When the Y_Zr-V_O complex in ordered Hf0.5Zr0.5O2 (Pc) (O site, CN = 1 Hf + 2 Zr, ⟨d⟩ = 2.11 Å, M = 1 μB (q = +2) and 0 μB (q = +1)) is calculated with DFT-HSE06, the ΔQ (+2/+1) is 3.18 amu^½ Å and the maximum atomic displacement between charge states +2 and +1 is 0.21 Å. When the point defect Ni_Sn in cassiterite (SnO2) (μ_tot(q = -1) = 3 μB, μ_tot(q = -2) = 2 μB) is calculated with DFT-r2SCAN (remark: the spin is unsure), the ΔQ (-1/-2) is 0.88 amu^½ Å and the maximum atomic displacement between charge states -1 and -2 is 0.07 Å. When Al on Si's site next to interstitial Si in diamond cubic Si (Fd-3m) (net spin 1 μB at charge +2 and 0 μB at charge +1) is calculated with DFT-HSE06 (remark: it has rearranged away from the named sites), the ΔQ (+2/+1) is 0.28 amu^½ Å and the maximum atomic displacement between charge states +2 and +1 is 0.01 Å. We ran DD-r2SCAN on the Mg_Al-H_i complex in sapphire (Al2O3) (spin-polarized, total moment 1 μB at charge state +1 and 0 μB at charge state 0, not the lowest-energy structure but a metastable one at charge state +1) (remark: one charge is never the lowest (negative U)) and found that its ΔQ (+1/0) is 1.99 amu^½ Å and its maximum atomic displacement between charge states +1 and 0 is 0.23 Å. When Cu on Si's site in 3C-SiC (F-43m) (net spin 2 μB at charge -1 and 1 μB at charge -2) is calculated with DFT-HSE06 (remark: the spin is unsure), the ΔQ (-1/-2) is 0.88 amu^½ Å and the maximum atomic displacement between charge states -1 and -2 is 0.06 Å. We ran HISS on the Li_Zn-Li_Zn complex in InGaZnO4 (P2/m) (no cation disorder, net spin moment per supercell 1 μB in charge state +1 and 0 μB in charge state 0) and found that its ΔQ (+1/0) is 4.38 amu^½ Å and its maximum atomic displacement between charge states +1 and 0 is 0.31 Å. When the point defect W_Hf in polar orthorhombic HfO2 (Pca2_1) (μ_tot(q = -4) = 0 μB, μ_tot(q = -5) = 1 μB) is calculated with DFT-HSE06 (remark: one charge is never the lowest (negative U); an unsure charge correction), the ΔQ (-4/-5) is 2.99 amu^½ Å and the maximum atomic displacement between charge states -4 and -5 is 0.17 Å. We ran HISS on the Mg_Al-V_Al complex in AlN (spin-polarized, total moment 2 μB at charge state +2 and 1 μB at charge state +1, not the lowest-energy structure but a metastable one at charge state +1) (remark: the same atoms are lower as another defect; one charge is never the lowest (negative U)) and found that its ΔQ (+2/+1) is 1.14 amu^½ Å and its maximum atomic displacement between charge states +2 and +1 is 0.10 Å. We ran DFT-HSE06 on P on Si's site next to Sn on Si's site in alpha-quartz SiO2 (P3221) (net spin 1 μB at charge 0 and 0 μB at charge -1, in a metastable form at charge 0) and found that its ΔQ (0/-1) is 7.11 amu^½ Å and its maximum atomic displacement between charge states 0 and -1 is 0.91 Å. We ran DFT-HSE06 on the Li_Ga-O_N complex in GaN (μ_tot(q = 0) = 1 μB, μ_tot(q = -1) = 0 μB) and found that its ΔQ (0/-1) is 1.86 amu^½ Å and its maximum atomic displacement between charge states 0 and -1 is 0.26 Å. When the point defect Na_C in C (Fd-3m) (spin-polarized, total moment 2 μB at charge state +1 and 3 μB at charge state 0, not the lowest-energy structure but a metastable one at charge state +1) is calculated with DFT-HSE06 (remark: may be a broken-symmetry spin state), the ΔQ (+1/0) is 0.26 amu^½ Å and the maximum atomic displacement between charge states +1 and 0 is 0.03 Å. When Hg on Ti's site in rutile TiO2 (P42/mnm) (net spin 1 μB at charge -1 and 0 μB at charge -2) is calculated with DFT-HSE06 (remark: one charge is never the lowest (negative U); depends on the cell's size), the ΔQ (-1/-2) is 2.82 amu^½ Å and the maximum atomic displacement between charge states -1 and -2 is 0.16 Å. When oxygen interstitial close to the amorphous HfO2/amorphous InGaZn4O7 interface (1.6 Å into a-HfO2 from interface 2, q = +2: 1 O neighbours, q = -2: 1 Hf + 1 In + 2 Zn neighbours) is calculated with DFT-HSE06 (remark: one site in one model; the defect moves or rebonds away from this site; its depth differs with its charge; this method missed its lab check; includes rebonding), the ΔQ (+1/-1) is 20.3 amu^½ Å. When Ti on Y's site in cubic Y2O3 (Ia-3) (on the Y site with 6 O neighbours at a mean 2.28 Å, net spin 0 μB at charge +1 and 1 μB at charge 0) is calculated with DFT-r2SCAN, the ΔQ (+1/0) is 1.55 amu^½ Å and the maximum atomic displacement between charge states +1 and 0 is 0.13 Å. We ran DD-r2SCAN on the point defect N_i in BN (F-43m) (μ_tot(q = 0) = 1 μB, μ_tot(q = -1) = 0 μB) and found that its ΔQ (0/-1) is 0.64 amu^½ Å and its maximum atomic displacement between charge states 0 and -1 is 0.07 Å. We ran DFT-r2SCAN on the point defect Os_Ga in GaAs (μ_tot(q = 0) = 1 μB, μ_tot(q = -1) = 2 μB) (remark: the spin is unsure; one charge would lose its carrier to a band) and found that its ΔQ (0/-1) is 2.45 amu^½ Å and its maximum atomic displacement between charge states 0 and -1 is 0.09 Å.